Formula  Case  Functional  Remark  Reactant adsorption energy before reaction (negative means binding) [eV]
bare anatase TiO2(001)  etch step *TiCl3 + HCl(g) → *TiCl3-Cl + H (on 1 Cl) (HCl splitting its H-Cl bond; once the site has reacted with 3 HCl), 1.28 nm² cell  ωB97M-V//r2SCAN+rVV10  not checked against measurements; the surface is metastable, as it has a lower form  -0.47